Simulation summary

## potassium palladium chloride (K2PdCl6) in Fm-3m, no. 225, (111) slab, film thickness 23.0 Å
LDA results
VBM depth below vacuum: 7.02 eV

## AlB2N3 in Imm2, no. 44, (100) slab, film thickness 8.2 Å
LDA results
VBM depth below vacuum: 5.96 eV

## diamond-cubic Ge in Fd-3m, no. 227, (111) slab, hydrogen-terminated film, 13.1 Å thick
PBE results
VBM depth below vacuum: 3.93 eV

## hexagonal CdTe, (10-10) slab, film thickness 11.9 Å
HSE06@PBE results
VBM depth below vacuum: 5.67 eV
measured: CdTe (F-43m): ionisation energy 5.8 eV

## InGaN2 in P3m1, (11-20) surface, 6.7 Å film
PBE+D4 results
VBM depth below vacuum: 5.51 eV

## Ga2AlNP2, (010) slab, about 7 Å thick, orientation given in the ordered crystal's axes, with antimony in place of the outermost phosphorus
HSE06@PBE results
VBM depth below vacuum: 5.56 eV

## Al3As2Sb in I-4m2, no. 119, (100) slab, film thickness 4.2 Å
rSCAN results
VBM depth below vacuum: 5.40 eV

## β-Sb2O3, (001) slab, film thickness 10.8 Å
PBEsol results
VBM depth below vacuum: 5.33 eV